Compound, Case, Theory, Remark, Total cross section for ionization by electron impact at 50 eV [Å²], Total cross section for ionization by electron impact at 70 eV [Å²], Total cross section for ionization by electron impact at 100 eV [Å²], Total cross section for ionization by electron impact at 200 eV [Å²], Total cross section for ionization by electron impact at 500 eV [Å²], Total cross section for ionization by electron impact at 1000 eV [Å²]
gaseous Al(iBu)2, name: diisobutylaluminium, binary-encounter-Bethe (BEB) theory on Hartree-Fock orbitals with an ωB97M-V threshold, not checked against measurements, 23.9, 25.0, 24.0, 18.7, 10.8, 6.49
gaseous MoH(CO)4, name: tetracarbonylhydridomolybdenum, binary-encounter-Bethe (BEB) theory on Hartree-Fock orbitals with an ωB97M-V threshold, not checked against measurements; its ionization threshold is unsure; Hartree-Fock's electronic state may differ from DFT's, 14.1, 15.5, 15.7, 13.3, 8.19, 5.07
gaseous Mo(C6H6), name: (benzene)molybdenum, binary-encounter-Bethe (BEB) theory on Hartree-Fock orbitals with an ωB97M-V threshold, not checked against measurements; Hartree-Fock's electronic state may differ from DFT's, 22.1, 22.5, 21.3, 16.5, 9.50, 5.72
gaseous SiMe2(NMe2)2, name: bis(dimethylamino)dimethylsilane, binary-encounter-Bethe (BEB) theory on Hartree-Fock orbitals with an ωB97M-V threshold, not checked against measurements, 22.8, 24.3, 23.6, 18.7, 10.9, 6.61
gaseous BMe2(PH3), name: dimethyl(phosphine)boron, binary-encounter-Bethe (BEB) theory on Hartree-Fock orbitals with an ωB97M-V threshold, not checked against measurements, 13.0, 13.3, 12.6, 9.59, 5.44, 3.25
gaseous Li(MeCp), name: (methylcyclopentadienyl)lithium, binary-encounter-Bethe (BEB) theory on Hartree-Fock orbitals with an ωB97M-V threshold, not checked against measurements, 15.4, 16.0, 15.3, 11.9, 6.87, 4.14
gaseous W(CO)4(NCMe), name: (acetonitrile)tetracarbonyltungsten, binary-encounter-Bethe (BEB) theory on Hartree-Fock orbitals with an ωB97M-V threshold, not checked against measurements; its ionization threshold is unsure; Hartree-Fock's electronic state may differ from DFT's, 21.1, 22.8, 22.7, 18.7, 11.4, 6.99
gaseous WCpH2, name: (cyclopentadienyl)dihydridotungsten, binary-encounter-Bethe (BEB) theory on Hartree-Fock orbitals with an ωB97M-V threshold, not checked against measurements; Hartree-Fock's electronic state may differ from DFT's; a ground state's spin is unsure, 15.8, 16.5, 15.9, 12.5, 7.28, 4.41
gaseous Rh(MeCp)2, name: bis(methylcyclopentadienyl)rhodium, binary-encounter-Bethe (BEB) theory on Hartree-Fock orbitals with an ωB97M-V threshold, not checked against measurements; Hartree-Fock's electronic state may differ from DFT's, 31.0, 32.8, 31.9, 25.5, 15.0, 9.12
gaseous MoCl3(NMe2), name: trichloro(dimethylamido)molybdenum, binary-encounter-Bethe (BEB) theory on Hartree-Fock orbitals with an ωB97M-V threshold, not checked against measurements; Hartree-Fock's electronic state may differ from DFT's, 19.0, 20.2, 19.8, 15.7, 9.21, 5.58
gaseous Mo(CO)2(NO), name: dicarbonyl(nitrosyl)molybdenum, binary-encounter-Bethe (BEB) theory on Hartree-Fock orbitals with an ωB97M-V threshold, not checked against measurements; its ionization threshold is unsure; Hartree-Fock's electronic state may differ from DFT's, 11.8, 12.9, 13.1, 11.0, 6.83, 4.24
gaseous Ru(Me-amd)(CO)2, "name: dicarbonyl(N,N'-dimethylacetamidinato)ruthenium", binary-encounter-Bethe (BEB) theory on Hartree-Fock orbitals with an ωB97M-V threshold, not checked against measurements; Hartree-Fock's electronic state may differ from DFT's, 22.0, 23.9, 23.9, 19.7, 12.0, 7.34
gaseous AlCl2(PH3), name: dichloro(phosphine)aluminium, binary-encounter-Bethe (BEB) theory on Hartree-Fock orbitals with an ωB97M-V threshold, not checked against measurements, 13.8, 14.0, 13.1, 9.82, 5.50, 3.26
gaseous TaCl2(OH), name: dichloro(hydroxo)tantalum, binary-encounter-Bethe (BEB) theory on Hartree-Fock orbitals with an ωB97M-V threshold, not checked against measurements; Hartree-Fock's electronic state may differ from DFT's; a ground state's spin is unsure; spin-contaminated, 12.2, 12.8, 12.3, 9.72, 5.70, 3.45
gaseous Al(NH3), name: amminealuminium, binary-encounter-Bethe (BEB) theory on Hartree-Fock orbitals with an ωB97M-V threshold, not checked against measurements; a structure keeps a stray imaginary mode, 9.31, 8.68, 7.67, 5.40, 2.93, 1.72
gaseous MoCl2(PMe3), name: dichloro(trimethylphosphine)molybdenum, binary-encounter-Bethe (BEB) theory on Hartree-Fock orbitals with an ωB97M-V threshold, not checked against measurements; Hartree-Fock's electronic state may differ from DFT's, 22.3, 23.3, 22.4, 17.5, 10.1, 6.10
gaseous HfCp2(OH), name: bis(cyclopentadienyl)(hydroxo)hafnium, binary-encounter-Bethe (BEB) theory on Hartree-Fock orbitals with an ωB97M-V threshold, not checked against measurements; Hartree-Fock's electronic state may differ from DFT's, 26.6, 28.0, 27.2, 21.6, 12.7, 7.69
gaseous In(vinyl)2, name: divinylindium, binary-encounter-Bethe (BEB) theory on Hartree-Fock orbitals with an ωB97M-V threshold, not checked against measurements, 13.6, 14.2, 13.7, 10.9, 6.48, 3.97
gaseous PhNMe2, "name: N,N-dimethylaniline", binary-encounter-Bethe (BEB) theory on Hartree-Fock orbitals with an ωB97M-V threshold, not checked against measurements, 19.1, 20.3, 19.7, 15.7, 9.20, 5.57
gaseous InMe(OtBu), name: (tert-butoxo)(methyl)indium, binary-encounter-Bethe (BEB) theory on Hartree-Fock orbitals with an ωB97M-V threshold, not checked against measurements, 17.8, 19.1, 18.8, 15.2, 9.16, 5.62
gaseous Ni(CO)3(PH3), name: tricarbonyl(phosphine)nickel, binary-encounter-Bethe (BEB) theory on Hartree-Fock orbitals with an ωB97M-V threshold, not checked against measurements; its ionization threshold is unsure; Hartree-Fock's electronic state may differ from DFT's, 12.3, 14.0, 14.5, 12.9, 8.39, 5.33
gaseous RhCp(CO)(N2), name: carbonyl(cyclopentadienyl)(dinitrogen)rhodium, binary-encounter-Bethe (BEB) theory on Hartree-Fock orbitals with an ωB97M-V threshold, not checked against measurements; Hartree-Fock's electronic state may differ from DFT's, 19.2, 20.8, 20.7, 17.1, 10.4, 6.37
gaseous Re(NMe2), name: (dimethylamido)rhenium, binary-encounter-Bethe (BEB) theory on Hartree-Fock orbitals with an ωB97M-V threshold, not checked against measurements; Hartree-Fock's electronic state may differ from DFT's, 13.0, 13.4, 12.9, 10.2, 5.97, 3.62
gaseous Zn(EtCp)2, name: bis(ethylcyclopentadienyl)zinc, binary-encounter-Bethe (BEB) theory on Hartree-Fock orbitals with an ωB97M-V threshold, not checked against measurements, 32.6, 34.6, 33.8, 27.1, 16.1, 9.90